formula, space group, system, functional, remark, result, measured
LiIrS2, P3m1, -, rSCAN, -, calculated smallest direct gap 1.600 eV, -
Ag2 Al2 S3 Se1, C2, -, HSE06, -, calculated smallest direct gap 2.911 eV, -
C2 Sb1 Sn1 Zr4, P-6m2, -, HSE06, -, formation energy -0.94 eV per atom, -
beta-Li3Sb, -, -, LDA, -, calculated band gap 0.74 eV, band gap = 1.25 eV (β)
Zr2VMo, R-3m, -, HSE06, -, volume 18.8 Å³ per atom, -
Y2SiS, P4/mmm, on the lattice of Y2SiSe, HSE06, without LO-TO splitting, highest zone-center phonon 287 cm⁻¹, -
Ag2CaPbCl6, R3, -, PBEsol, -, lowest optical phonon at the zone centre (negative if imaginary) 40.73 cm⁻¹; mean electronic relative permittivity 4.046; long-wavelength refractive index (mean over directions) 2.011; birefringence (extraordinary less ordinary index) -0.019, -
Ba4Zr3PbO12, Im-3m, -, PBEsol, -, volume 14.8 Å³ per atom, -
Ge1 O8 Pb3, R-3, -, r²SCAN, -, lowest optical phonon at the zone centre (negative if imaginary) 43.29 cm⁻¹, -
Ir1 Ni1 Pt1 Zr1, Pmmm, -, LDA, -, magnetic moment 0.00 μB per atom, -
Ag1 Al2 Cu1 Se2 Te2, P1, -, r2SCAN+SOC, -, hole mass (harmonic mean over directions) 0.337 m_e; energy of mixing from CuAlSeTe and AgAlSeTe in the Cc structure 8.821 meV/atom, -
K1 Na2 S2 Sb1 Se2, Fmm2, -, PET-OMAD-S+D3(BJ) (machine-learned potential), -, shear modulus (Hill average) 15.28 GPa; Young's modulus (Hill average) 38.00 GPa; highest zone-centre vibration of the computed cell 371.6 cm⁻¹; Poisson's ratio (Hill average) 0.243; longitudinal speed of sound in a polycrystal 3.485 km/s; transverse speed of sound in a polycrystal 2.030 km/s, -